crystal & symmetry & method & remark & theoretical density [g cm⁻³] \\
\hline
H3 Nd1 O9 S2 & P2₁/c, #14 & r²SCAN+rVV10 & - & 3.71 \\
Au3 Ge4 La2 Mn1 & P4̄m2, #115 & DFT (r2SCAN) & - & 9.67 \\
Si2TeSe3 & Cm & r²SCAN+rVV10 & - & 3.88 \\
Al1 In1 S4 Sr1 & Cmcm, #63 & r²SCAN+rVV10 & elastically unstable & 3.29 \\